Formula & Case & Functional & Remark & Result \\
\hline
clean (0001) surface of ruthenium & reaction Ru(tmm)(CO)3 → C7H5O3Ru* + H* (by C-H scission; Ru(tmm)(CO)3 = tricarbonyl(trimethylenemethane)ruthenium) at a full inhibitor layer of FC6H4NH2 (bound by FC6H4NH2 → C6H5NF* + ½ H2; 2.5 per nm²), 1.57 nm² supercell, gas pressure 10 Pa & transition-state theory on rev-vdW-DF2//r2SCAN+rVV10 & not checked against measurements; from a constrained structure, not a true saddle; the top may be a constrained point on the way into the layer; with estimated vibrations & log10 of the rate constant from the adsorbed state in s⁻¹ at 250 °C -2.0; base-10 logarithm of the reverse rate coefficient in s⁻¹ at 250 °C 6.3; log10 of the reactive uptake coefficient at 250 °C -15.3 \\
wurtzite CoO(0001) with 5.7 bridging OH per nm² (a model of cobalt's native oxide) & reaction O-[C6H11]* + MoCl5 → O-MoCl4* + [C6H11]Cl* at a full inhibitor layer of 3-hexyne (bound by hexyne + H* → C6H11*; 2.8 per nm²), less one molecule per cell,, 1.40 nm² cell, gas at 10 Pa & transition-state theory on rev-vdW-DF2//r2SCAN+rVV10 & not checked against measurements; an unconfirmed saddle; its electronic state is in doubt; this method nearly closes the oxide's gap; with estimated vibrations & log10 of the rate constant from the adsorbed state in s⁻¹ at 400 °C -3.9 \\